Relaxed structures from a DFT study of a Si dangling bond (backed by two C and one O) near the interface of SiO2 on 3C-SiC(001)

They can include metastable forms and reference structures, such as a clean host or a free molecule. Learned potentials proposed many of the starting structures, and made any amorphous part.

A periodic cell (C156H7O146Si230, net moment 1 μB), relaxed in HSE06:
539
Lattice="11.1075 11.1075 0 -11.1075 11.1075 0 -0.1106 0.0159 25.7535" pbc="T T T"
O -0.939 1.254 0.014
O -1.64 7.993 0.04
O -6.165 9.192 0.046
O 4.943 9.194 0.044
O 0.636 10.058 0.026
O -7.664 11.37 0.025
O 3.444 11.371 0.024
O -0.939 12.361 0.014
O -1.639 19.1 0.035
O 0.636 21.165 0.025
Si 0.575 4.377 0.511
Si 3.506 5.71 0.509
Si 0.575 15.484 0.51
Si 3.508 16.817 0.51
Si -3.212 4.885 0.573
Si -5.332 7.924 0.621
Si 5.773 7.923 0.617
Si -2.501 9.247 0.619
Si 8.604 9.244 0.614
Si -3.217 15.991 0.567
Si -8.393 12.661 0.689
Si 2.715 12.663 0.688
Si -1.721 2.439 0.842
Si 1.483 8.865 0.778
Si -0.12 11.214 0.845
Si 10.987 11.213 0.844
Si -4.44 12.109 0.779
Si 6.671 12.109 0.779
Si -1.721 13.547 0.841
Si -5.951 14.463 0.849
Si 5.159 14.463 0.849
Si 1.482 19.972 0.777
Si -0.874 6.85 0.856
Si -6.913 10.288 0.925
Si 4.195 10.289 0.924
Si -0.875 17.958 0.852
C 2.071 5.062 1.578
C -6.498 6.836 1.627
C 4.608 6.836 1.626
C 2.071 16.17 1.577
C -3.907 8.563 1.689
C 7.199 8.561 1.685
C -4.634 15.403 1.75
C -0.459 3.427 1.783
C -2.187 5.933 1.783
C 0.402 7.757 1.831
C -1.402 10.261 1.798
C 9.703 10.259 1.795
C -9.839 12.044 1.784
C 1.27 12.046 1.783
C -7.286 13.628 1.841
C 3.823 13.63 1.841
C -0.459 14.535 1.783
C 6.475 15.404 1.751
C -2.189 17.04 1.777
C 0.401 18.864 1.83
C -8.238 9.441 1.884
C 2.871 9.442 1.884
C -5.602 11.151 1.899
C 5.507 11.151 1.898
C -3.063 12.79 1.869
C 8.045 12.79 1.871
Si 2.919 3.838 2.81
Si -5.576 5.583 2.779
Si 5.531 5.583 2.778
Si 1.271 6.399 2.792
Si -3.074 7.248 2.814
Si -7.351 8.09 2.829
Si 3.757 8.091 2.829
Si 2.92 14.946 2.81
Si 1.27 17.506 2.791
Si -3.075 18.355 2.811
Si 0.417 2.19 2.878
Si -1.319 4.69 2.887
Si -0.509 8.998 2.906
Si -4.728 9.831 2.874
Si 6.381 9.831 2.872
Si -9.041 10.74 2.936
Si 2.068 10.742 2.936
Si -2.228 11.514 2.918
Si 8.879 11.513 2.917
Si 0.417 13.299 2.877
Si -3.857 14.123 2.912
Si 7.252 14.123 2.913
Si -1.32 15.799 2.885
Si -0.511 20.104 2.904
Si -6.452 12.403 2.969
Si 4.658 12.404 2.969
C -0.894 1.296 3.945
C 4.226 4.719 3.881
C -0.021 5.565 3.923
C -4.34 6.428 3.925
C 2.517 7.234 3.929
C -1.792 8.107 3.938
C -6.041 8.955 3.92
C 5.068 8.956 3.919
C -0.894 12.406 3.945
C 4.227 15.827 3.882
C -0.023 16.674 3.922
C -4.34 17.536 3.923
C 2.516 18.341 3.929
C -1.793 19.214 3.937
C 1.674 3.025 3.97
C -2.587 3.858 3.991
C 0.777 9.863 3.978
C -3.48 10.663 4.002
C 7.628 10.662 4.002
C -7.749 11.556 4.018
C 3.361 11.558 4.017
C -5.16 13.279 3.996
C 5.949 13.28 3.996
C 1.675 14.135 3.97
C -2.588 14.967 3.99
C 0.775 20.969 3.978
Si 0.814 4.295 5.042
Si -3.469 5.151 5.032
Si 3.377 5.978 5.014
Si -0.902 6.839 5.015
Si -5.187 7.694 5.027
Si 5.922 7.696 5.026
Si 1.654 8.544 5.017
Si -6.888 10.243 5.042
Si 4.222 10.245 5.041
Si -6.037 14.562 5.03
Si 5.072 14.563 5.031
Si 0.814 15.405 5.042
Si -3.469 16.26 5.03
Si 3.377 17.086 5.015
Si -0.903 17.948 5.015
Si 1.652 19.65 5.017
Si -1.742 2.57 5.054
Si -2.623 9.385 5.056
Si 8.485 9.385 5.056
Si -0.06 11.136 5.058
Si 11.047 11.134 5.059
Si -4.321 11.969 5.063
Si 6.787 11.969 5.063
Si -8.597 12.848 5.07
Si 2.513 12.851 5.069
Si -1.742 13.68 5.052
C -0.465 3.434 6.137
C 2.096 5.142 6.121
C -2.181 5.995 6.121
C -6.466 6.843 6.114
C 4.642 6.845 6.112
C 0.374 7.698 6.104
C -3.906 8.538 6.134
C 7.202 8.54 6.136
C -8.178 9.398 6.118
C 2.932 9.401 6.117
C -1.335 10.257 6.124
C 9.772 10.256 6.127
C -5.609 11.107 6.134
C 5.5 11.109 6.136
C -9.883 11.986 6.143
C 1.226 11.989 6.141
C -3.029 12.822 6.128
C 8.079 12.821 6.131
C -7.309 13.7 6.135
C 3.8 13.702 6.137
C -0.465 14.545 6.137
C -4.752 15.409 6.114
C 6.356 15.407 6.117
C 2.095 16.251 6.123
C -2.182 17.105 6.121
C 0.372 18.806 6.106
Si 0.378 2.152 7.233
Si 2.939 3.865 7.217
Si -1.329 4.714 7.217
Si 5.498 5.573 7.2
Si 1.231 6.424 7.199
Si -3.035 7.27 7.219
Si -7.326 8.123 7.205
Si 3.783 8.125 7.203
Si -0.471 8.982 7.2
Si -4.748 9.828 7.219
Si 6.361 9.83 7.221
Si -9.032 10.69 7.214
Si 2.078 10.695 7.211
Si -2.18 11.537 7.208
Si 8.927 11.536 7.212
Si -6.46 12.4 7.213
Si 4.65 12.403 7.215
Si 0.379 13.263 7.231
Si -3.891 14.115 7.192
Si 7.218 14.113 7.196
Si 2.94 14.974 7.219
Si -1.33 15.825 7.216
Si 5.498 16.679 7.203
Si 1.23 17.532 7.202
Si -3.035 18.38 7.221
Si -0.472 20.088 7.205
C -0.907 1.278 8.304
C 1.66 3.015 8.315
C -2.612 3.845 8.295
C 4.218 4.723 8.287
C -0.043 5.576 8.301
C -4.329 6.409 8.292
C 2.493 7.289 8.288
C -1.738 8.133 8.297
C -6.044 8.977 8.297
C 5.064 8.981 8.296
C 0.794 9.841 8.296
C -3.447 10.68 8.292
C 7.661 10.681 8.299
C -7.755 11.549 8.304
C 3.355 11.555 8.304
C -0.907 12.387 8.299
C -5.161 13.256 8.277
C 5.948 13.257 8.285
C 1.66 14.126 8.316
C -2.614 14.955 8.29
C 4.219 15.831 8.293
C -0.045 16.686 8.305
C -4.33 17.519 8.29
C 2.492 18.396 8.293
C -1.739 19.242 8.304
C 0.793 20.945 8.304
Si -1.758 2.554 9.384
Si 0.803 4.298 9.398
Si -3.475 5.125 9.372
Si 3.343 6.006 9.36
Si -0.885 6.862 9.395
Si -5.182 7.691 9.37
Si 5.924 7.694 9.369
Si 1.638 8.567 9.389
Si -2.578 9.413 9.391
Si 8.528 9.414 9.401
Si -6.902 10.262 9.381
Si 4.208 10.266 9.38
Si -0.063 11.109 9.4
Si 11.043 11.108 9.409
Si -4.293 11.972 9.356
Si 6.817 11.972 9.366
Si -8.602 12.839 9.4
Si 2.507 12.844 9.401
Si -1.761 13.664 9.377
Si -6.021 14.542 9.351
Si 5.089 14.544 9.36
Si 0.802 15.408 9.401
Si -3.477 16.233 9.369
Si 3.343 17.113 9.366
Si -0.887 17.97 9.404
Si 1.636 19.67 9.399
C -2.18 5.98 10.424
C -6.493 6.846 10.442
C 4.612 6.848 10.436
C -3.862 8.532 10.423
C 7.24 8.533 10.428
C -5.582 11.128 10.404
C 5.525 11.127 10.412
C -7.288 13.716 10.444
C -2.189 17.091 10.428
C -0.484 3.409 10.463
C 2.072 5.19 10.477
C 0.381 7.743 10.522
C -8.207 9.413 10.488
C 2.901 9.419 10.478
C -1.313 10.26 10.542
C -9.911 11.98 10.483
C 1.196 11.98 10.477
C -3.014 12.794 10.479
C 8.097 12.794 10.492
C 3.818 13.723 10.454
C -0.489 14.518 10.458
C -4.753 15.363 10.461
C 6.36 15.364 10.473
C 2.072 16.3 10.483
C 0.38 18.846 10.54
C 9.794 10.261 10.556
Si -4.722 9.829 11.443
Si 2.959 3.915 11.517
Si -1.356 4.691 11.501
Si 5.472 5.565 11.497
Si -3.014 7.245 11.512
Si -7.345 8.114 11.548
Si 3.758 8.12 11.537
Si 6.38 9.824 11.456
Si -6.414 12.413 11.483
Si 4.693 12.416 11.486
Si -3.877 14.059 11.546
Si 2.953 15.03 11.531
Si -1.365 15.799 11.497
Si 5.475 16.676 11.508
Si -3.027 18.352 11.521
Si 0.361 2.157 11.59
Si 1.216 6.465 11.616
Si -9.055 10.722 11.567
Si 2.054 10.725 11.562
Si -2.167 11.542 11.644
Si 0.356 13.26 11.578
Si 7.24 14.061 11.561
Si 1.216 17.563 11.634
Si -0.463 8.994 11.685
Si 8.943 11.544 11.664
Si -0.47 20.099 11.699
C -4.337 6.413 12.524
C -6.007 9 12.479
C 5.089 8.991 12.489
C -7.707 11.594 12.513
C 3.399 11.595 12.514
C -4.354 17.516 12.529
C 1.716 3.024 12.553
C -2.622 3.846 12.621
C 4.209 4.756 12.649
C -0.112 5.56 12.571
C -3.485 10.616 12.607
C 7.618 10.611 12.622
C 1.698 14.134 12.55
C -2.64 14.952 12.604
C -0.12 16.651 12.579
C -1.755 8.045 12.72
C -5.129 13.198 12.664
C 5.977 13.203 12.666
C 4.208 15.876 12.675
C -1.768 19.149 12.733
C -0.913 1.347 12.844
C 2.49 7.305 12.783
C 0.802 9.928 12.813
C -0.927 12.443 12.825
C 2.5 18.397 12.817
C 0.803 21.031 12.823
Si 5.942 7.729 13.542
Si -5.121 7.758 13.522
Si -6.861 10.286 13.491
Si 4.242 10.286 13.496
Si 0.844 4.315 13.569
Si -3.615 5.079 13.601
Si -8.427 12.929 13.589
Si 2.671 12.933 13.583
Si -6.023 14.537 13.633
Si 5.087 14.54 13.641
Si 0.779 15.374 13.575
Si -3.628 16.18 13.597
Si -2.747 9.28 13.728
Si 8.33 9.262 13.75
Si -4.479 11.73 13.706
Si 6.622 11.739 13.705
Si 3.554 6.113 13.825
Si -1.15 6.562 13.756
Si 1.86 8.77 13.847
Si -1.683 13.912 13.829
Si -1.161 17.662 13.762
Si -1.633 2.832 13.856
Si 3.617 17.249 13.882
Si 1.865 19.875 13.858
Si -10.897 11.384 13.962
Si 0.201 11.386 13.953
O -0.297 3.56 14.439
O -2.474 5.859 14.441
O -6.231 7.037 14.408
O 4.817 6.987 14.411
O -4.012 8.503 14.442
O -7.928 9.543 14.414
O 3.172 9.543 14.416
O -5.778 11.035 14.398
O 5.329 11.033 14.401
O -7.239 13.731 14.414
O 3.862 13.733 14.409
O -0.359 14.622 14.433
O -4.834 15.383 14.409
O 6.288 15.382 14.41
O -2.485 16.953 14.439
O 7.058 8.48 14.453
O -9.545 12.175 14.471
O 1.554 12.176 14.462
H 1.707 16.01 14.469
H -1.895 9.788 14.791
H 9.162 9.766 14.832
O -3.581 11.732 15.042
O 7.523 11.788 15.031
O -0.236 6.565 15.083
O -0.261 17.695 15.092
O -2.55 13.91 15.221
O -2.477 2.823 15.263
O 3.012 5.634 15.275
O 1.165 8.579 15.291
O 1.181 19.684 15.306
O 3.221 16.817 15.4
O -0.432 11.175 15.451
O 10.68 11.156 15.454
Si 0.446 7.483 16.2
Si -3.213 12.788 16.187
Si 7.913 12.811 16.195
Si 0.448 18.592 16.207
Si 2.622 5.542 16.837
Si -0.559 0.732 16.927
O 2.046 4.045 16.932
H 5.929 9.592 16.945
Si -0.549 11.867 16.921
O 2.095 15.168 16.937
Si 2.666 16.673 16.899
O 0.182 2.163 16.984
H -5.19 9.594 16.961
O -4.536 13.161 17.023
O 6.594 13.2 17.028
O 0.213 13.287 16.973
O 1.459 6.633 17.114
O -0.647 8.156 17.136
O 1.461 17.73 17.11
O 8.975 12.128 17.178
O -2.119 12.168 17.176
O -0.633 19.27 17.153
Si 1.15 3.092 17.86
O -5.15 9.58 17.918
O 5.965 9.578 17.902
Si 1.181 14.215 17.851
O 3.745 5.827 17.962
O -5.335 15.377 17.984
O 5.738 15.388 17.996
O -0.051 10.917 18.125
O 3.714 16.959 18.094
O -0.05 22.004 18.13
O -5.022 6.93 18.197
O 6.093 6.929 18.168
O -2.853 8.327 18.397
Si -5.011 13.856 18.405
Si 6.096 13.873 18.413
O -2.848 19.432 18.4
Si 5.227 5.651 18.602
Si -1.336 7.871 18.564
O -8.956 13.167 18.594
O 2.167 13.178 18.598
Si -1.332 18.975 18.573
Si -4.43 8.354 18.68
Si 6.68 8.351 18.666
Si 5.223 16.764 18.654
O 0.316 4.072 18.844
O 0.344 15.197 18.83
O -1.282 6.28 18.884
O -1.281 17.383 18.883
O 4.801 13.141 19.101
O -6.318 13.152 19.1
O -3.72 13.857 19.377
O 7.38 13.89 19.392
O -0.576 8.833 19.644
Si -0.503 10.466 19.615
Si -0.501 21.562 19.623
Si -0.567 5.094 19.724
Si -7.822 13.286 19.726
Si 3.3 13.283 19.732
Si -0.554 16.199 19.716
O -0.575 19.93 19.662
O -1.998 10.998 19.904
O 9.11 10.984 19.901
O 5.385 5.536 20.213
O 3.116 3.652 20.342
O -4.641 8.58 20.27
O 6.455 8.574 20.256
O 5.424 16.627 20.253
O 3.151 14.753 20.36
O -1.641 15.234 20.424
O -1.659 4.148 20.45
Si -2.939 3.2 20.74
O -10.652 11.162 20.716
O 0.457 11.165 20.712
Si -2.936 14.308 20.717
O 0.36 5.931 20.754
O 0.364 17.038 20.753
O 2.033 8.223 20.891
O -4.44 11.128 20.906
O 6.668 11.121 20.9
O -8.249 12.278 20.922
O 2.862 12.273 20.922
O 2.04 19.33 20.892
O -6.793 9.72 21.131
O 4.309 9.718 21.125
Si -2.857 11.39 21.203
Si 8.251 11.378 21.2
Si -5.19 9.724 21.273
Si 5.912 9.718 21.263
O 2.867 5.897 21.466
Si 1.519 6.777 21.462
O 8.553 12.938 21.517
O -2.566 12.952 21.524
O 2.873 17.003 21.466
Si 1.525 17.883 21.46
O -3.932 15.184 21.607
O -3.934 4.036 21.669
Si -5.21 16.141 21.665
Si 5.913 16.125 21.71
Si 3.191 4.364 21.781
Si -9.513 11.66 21.753
Si 1.595 11.66 21.752
Si 3.199 15.473 21.796
Si -8.094 9.121 21.867
Si 3.01 9.12 21.865
O -6.421 15.32 22.349
O -2.398 10.404 22.43
O 8.706 10.39 22.426
O 4.684 15.331 22.393
O -8.945 10.345 22.482
O 2.159 10.344 22.482
O -4.786 6.257 22.621
O -4.813 17.367 22.603
O 2.136 3.824 22.849
O -4.77 9.462 22.823
O 6.332 9.453 22.812
O 2.128 14.934 22.848
O 1.011 1.557 22.908
O 1.012 12.664 22.907
O 1.12 7.006 23.026
O 1.124 18.112 23.024
O -7.652 8.171 23.1
O 3.453 8.171 23.098
O -2.89 7.806 23.355
Si -3.239 9.393 23.384
Si 7.86 9.381 23.378
O -2.904 18.899 23.35
Si 1.46 2.801 23.873
Si -3.985 6.737 23.914
Si 1.458 13.908 23.873
Si -4.007 17.834 23.901
Si 2.373 7.364 23.99
Si 2.374 18.471 23.99
O 2.975 6.093 24.737
O 2.978 17.201 24.737
O 0.4 3.586 24.822
O 0.398 14.69 24.823
O -3.418 16.676 24.841
O -3.394 5.58 24.852
O -5.032 7.363 24.948
O 6.062 7.358 24.941
O -3.033 9.872 24.916
O 8.064 9.862 24.91
O -8.649 13.48 25.055
O 2.459 13.481 25.053
O 1.966 8.234 25.234
O 1.964 19.339 25.233
H -4.052 11.343 25.439
H 7.064 11.345 25.44
O -2.597 3.56 25.729
O 4.334 4.504 25.745
O -0.225 5.768 25.718
O -5.341 13.327 25.741
O 5.769 13.327 25.741
O -2.596 14.668 25.727
O 4.337 15.613 25.745
O -0.225 16.875 25.716
